DFT results

Mg₃ZnO₄ (Pm3̄m), +1% biaxial strain parallel to (001) / rigid-ion Morse (force field) / strain energy: 1.850 meV per atom / half-trace of the in-plane stress tensor (compression negative): 3.061 GPa
Ti₃Se₂O₄ (C2), -3% biaxial strain parallel to (001) / PET-OMat-S (machine-learned potential) / strain energy: 5.558 meV per atom / half-trace of the in-plane stress tensor (compression negative): -1.165 GPa